Measurements on PdS (P42/m) find a cohesive energy of 724 kJ/mol (heats of formation).
Q: What does DFT-r2SCAN give for tetragonal PdS?
A: The atomization energy per atom is 3.99 eV atom⁻¹.

Q: What does r2SCAN+rVV10 give for orthorhombic Al₂SiO₆H₂ in Pnma, no. 62?
A: The atomization energy per atom is 5.76 eV atom⁻¹.

Task: estimate the DFT-r2SCAN result for BaMn2P2 in I4/mmm.
Answer: atomization energy per atom 4.10 eV atom⁻¹

Q: What does r2SCAN+rVV10 give for cubic RbCoF₃ (rubidium cobalt fluoride) in Pm3̄m, no. 221?
A: The atomization energy per atom is 4.34 eV atom⁻¹.

In the lab, BaS (Fm-3m) shows a cohesive energy of 214.6 kcal/mol (rock salt).
Task: estimate the diffusion Monte Carlo result for rock-salt BaS in Fm3̄m, no. 225 (on the r2SCAN+rVV10 structure).
Answer: atomization energy per atom 4.87 eV atom⁻¹

Experiment gives InCl (P213) a cohesive energy of 2.95 eV per atom.
Task: estimate the r2SCAN+rVV10 result for alpha-InCl in P213.
Answer: atomization energy per atom 2.99 eV atom⁻¹

Task: estimate the DFT-r2SCAN result for hexagonal NbSi₂.
Answer: atomization energy per atom 5.79 eV atom⁻¹

Task: estimate the DFT-r2SCAN result for AuBe5-type ZrNi5 in F-43m.
Answer: atomization energy per atom 5.11 eV atom⁻¹